First-principles data

Crystal	System	Method	Remark	Core-level Ru 3d5/2 binding energy (from the Fermi level, calibrated to one measured line) [eV]	Core-level Ru 3d5/2 binding-energy shift (relative to the substrate's own line) [eV]	Initial-state part of the Ru 3d5/2 shift (relative to the substrate's own line) [eV]	Final-state (screening) part of the Ru 3d5/2 shift (relative to the substrate's own line) [eV]
Ru(0001), with a quarter layer of O in hcp hollows (2×2)	surface Ru atom (bonded to O and 9 Ru, and to Mo of the adsorbate; 1.2 Å below the adsorbate-free surface's top heavy atom) beside intact adsorbed Mo(NMe2)4, coverage 0.99 per nm²	r2SCAN ΔSCF on r2SCAN+rVV10 geometries	its lab check passed, but had no case like this; partly dissociated, with a bond stretched by over 18%	280.16	0.16	0.09	0.07